compound	case	theory	remark	solution energy at the lowest site (from the free gas, negative if bound, median over 5 cells) [eV]
a-SiO2 (normal density, bond-switching model)	one CH4 molecule	rev-vdW-DF2 on r2SCAN+rVV10 geometries	not checked against measurements; the glass is a bond-switching model	-0.26